Simulation summary

MnFePt3Ni3 (Pmm2) was studied in GGA-PBEsol, where its density of states within about 0.2 eV of the Fermi level equals 0.722 states/eV per atom, its spin polarisation near the Fermi level equals -21.92 % and its largest spin moment on one atom equals 3.502 μB.
L12 MgAg3 (Pm-3m) was studied in WC, where its density of states within about 0.2 eV of the Fermi level equals 0.292 states/eV per atom and its mean Fermi velocity equals 11.97 10⁵ m/s.
Within AM05, Co2NiSi6 (I4/mmm) is found to have a density of states within about 0.2 eV of the Fermi level of 0.253 states/eV per atom.
Within SCAN, Lu2MoN2O2 (P-6m2) is found to have a density of states within about 0.2 eV of the Fermi level of 0.177 states/eV per atom and a largest spin moment on one atom of 0.944 μB.